DD-PBE0 on HSE06 geometries predicts that the point defect Mn$_{Ga}$ in beta-Ga$_2$O$_3$ (C2/m) (charge 0, spin 2, on the Ga site with 6 O at a mean 2.00 Å, about C1 symmetry, nucleus: Ga with 6 O at 1.94 to 2.07 Å, 3.06 Å from the atom with the most spin, mean of 2 alike) has a ⁶⁹Ga quadrupolar coupling constant C$_Q$ of 10.9 MHz and a spin-up minus spin-down electron count in the atom's Voronoi cell of 0.003 electrons.